At the r²SCAN+rVV10 level, one F atom on free-standing monolayer h-BN with a single N vacancy (the relaxed defect's two sides differ, and one is called the upper) (remark: barely checked against measurements) shows an Eb (most stable site, vs. free atom, positive when bound) of 6.62 eV, a deepest-site energy with respect to half a F2 molecule of -5.78 eV and a change in adsorption energy from the pristine sheet to the deepest site, negative if more strongly bound of -5.00 eV.